First-principles data

Formula	Functional	Remark	Inverse interface capacitance (electronic and ionic response) [m²/F]	Additional equivalent oxide thickness (EOT) including ionic relaxation [Å]
LaOF(001) [P4/nmm]/Ru(10$\bar{1}$0) [P6$_3$/mmc] interface	r²SCAN+rVV10	an idealized interface; this method failed its lab check	0.2	0.1